| Formula | Symmetry | Method | Calculated band gap [eV] |
|---|---|---|---|
| triclinic PdPt3Si4 | P-1, No. 2 | HISS+SOC | 0.00 |
| HgMg7S6Se2 | P3m1 | r²SCANh | 2.38 |
| monoclinic ordered Sc0.625Ga0.375N | P2/m, No. 10 | vdW-DF-cx | 1.00 |
| tetragonal Rh4Zn3P | I4/mmm, No. 139 | optB86b-vdW | 0.00 |